Simulation summary

Within LAK on r2SCAN geometries, a Ga atom (bonded to 4 O; 2.85 Å from the defect) at interstitial H (charge -1; as H on metal; nearest metals Zn at 1.6 Å, Ga at 1.8 Å, Ga at 2.7 Å, Ga at 2.8 Å and Ga at 2.8 Å) in amorphous ternary oxide containing gallium and zinc in a mole ratio of 5 to 1 (remark: such values missed their lab check; a learned potential made the glass; usually not the lowest form at this charge) is found to have a ⁷¹Ga quadrupole coupling constant (C_Q) of 24.6 MHz.
the ruthenium oxide RuO2 in P4_2/mnm (rutile structure, uniaxial tensile stress along [001]) was studied in DFT-r2SCAN (remark: past the first instability in r2SCAN), where its strain energy at 25% tensile strain equals 611.5 meV atom⁻¹.
Germanium diffusing by the vacancy mechanism in titanium silicide Ti5Si3 in P6_3/mcm (Ge substituting for Ti together with an Ti vacancy as the initial state, whose lowest-energy solute-vacancy complex places Ge on an Si site) was studied in PBEsol on r2SCAN geometries (remark: not checked against measurements; an upper bound; activation energies built on it missed their lab check), where its migration barrier E_m (∥ [001]) equals 2.49 eV and its upper bound on the barrier to 3D long-range migration, E_m equals 2.74 eV.
H-adsorbed GaN(10-10) (θ = 4.1 H/nm², initially adsorbate-free surface) (0.99 nm² surface cell) was studied in r2SCAN+rVV10, where its valence band maximum of the slab's upper half relative to vacuum equals -5.91 eV and its local LUMO energy in the slab's upper half (vacuum level as zero) equals -3.73 eV.
V_O near the GeO2/Ge(111) interface (d = 2.3 Å from interface 1 into a-GeO2, local coordination 2 × Ge) was studied in DFT-HSE06 (remark: one site in one model; one charge is only metastable; this method missed its lab check; includes rebonding), where its vertical charge transition level above the Ge VBM (charge +2 → +1) equals -0.03 eV, its Franck-Condon relaxation energy in charge state +1 after the vertical transition from +2 equals 0.44 eV and its offset ΔQ of the potential energy minima in the configuration coordinate diagram, +2/+1 equals 5.5 amu^½ Å.
Mg substituting for Al in a stack of amorphous Al2O3 sandwiched between Mo(110) electrodes, with 6.2 nm⁻² of excess O (interface #2, 9.4 Å from the electrode's outermost atomic layer, in amorphous Al2O3, CN = 4 (O), 8.9×10¹³/cm²) was studied in DFT-HSE06 (remark: one site in one model), where its formal charge state of the defect at the electrode's E_F equals -1 e, its number of electrons donated to the metal gate by the defect, Bader partitioning equals -0.45, its Mg–O bond length, the shortest bond of the Mg atom equals 1.850 Å and its Bader partial charge of Mg equals 1.74 e.
antipolar orthorhombic (Pbca) ZrO2 doped with 3.12 cat.% Zn, charge-compensated by oxygen vacancies on 1.56% of the O sites (epitaxially strained to the (001) plane of the polar phase at +2% biaxial strain, in its own lowest-energy orientation, single Zr31ZnO63 SQS) was studied in DFT (LDA) (remark: not checked against measurements), where its minimum pseudocubic lattice parameter equals 4.904 Å, its intermediate pseudo-cubic cell parameter equals 5.114 Å and its longest pseudocubic lattice constant equals 5.310 Å.
Within PBEsol ΔSCF on r2SCAN+rVV10 geometries, a surface Co atom (bonded to 9 Co, and to N of the adsorbate; 0.2 Å above the adsorbate-free surface's top heavy atom; one of 2 alike) beside intact adsorbed benzotriazole on bare Co(0001) surface (coverage 1.19 × 10¹⁴ cm⁻²) (remark: its lab check passed, but had no case like this; about the mean of a spin-split line) is found to have a Co 2p3/2 binding energy shift relative to the substrate peak of -0.15 eV.
A tungsten–aluminum defect pair (W_Hf–Al_Zr) in ordered Hf0.5Zr0.5O2 in Pc (polar orthorhombic phase, Hf and Zr in alternate (001) planes, charge -2, spin 3/2, about C1 symmetry, nucleus: O with 1 Hf at 2.03 Å and 2 Zr at 2.03 to 2.14 Å, 2.89 Å from the atom with the most spin) was studied in DFT-HSE06, where its isotropic hyperfine parameter a for ¹⁷O equals -7.09 MHz, its anisotropic ¹⁷O hyperfine coupling constant b (A∥ = a + 2b) equals -0.82 MHz, its integrated spin magnetization in the atom's Voronoi volume equals 0.030 electrons, its local s-channel spin population (PAW-sphere projection) equals 0.002 electrons and its p contribution to the site's PAW-sphere spin magnetisation equals 0.008 electrons.
The sulfur–vacancy pair moving on the phosphorus sublattice in zincblende GaP in F-43m (path: the lowest for long-range travel, charge -2) was studied in DFT-r2SCAN (remark: a rival form or path lies close; not checked against measurements), where its ΔV_m (> 0 if the migration barrier rises under compression) equals -4.2 Å³, its strain derivative of the migration barrier for biaxial strain in the (001) plane (tensile positive), minimum over orientations equals 7 meV/%, its maximum ∂E_m/∂ε_biax over orientations, (001) plane, tensile strain positive equals 60 meV/%, its lowest (signed) strain coefficient of the migration energy among orientations, under uniaxial tension along [110] equals -107 meV/% and its largest (most positive) strain coefficient of the migration energy among orientations, under uniaxial tension along [110] equals 139 meV/%.
Interstitial H next to interstitial O in bixbyite In2O3 in Ia-3 (net spin 1 μB at charge 0 and 0 μB at charge -1) was studied in DFT-HSE06 (remark: one charge is never the lowest (negative U); the host also self-traps holes; from an extrapolated curve; such barriers missed their lab check, and real ones can be far lower), where its classical hole trapping barrier from configuration-coordinate potential energy curves, defect charge -1 before capture equals 0.09 eV.
the reaction CHCHN* → C2H2* + N* on Co/Si-terminated CoSi2(110) was studied in rev-vdW-DF2, where its TS C···N distance (bond cleavage) equals 2.08 Å, its magnitude of the imaginary frequency at the transition state in the rigid-slab approximation equals 206 cm⁻¹, its Bader charge on the adsorbate in the transition state (net) equals -2.78 e and its zero-point energy correction to the forward activation energy equals -0.06 eV.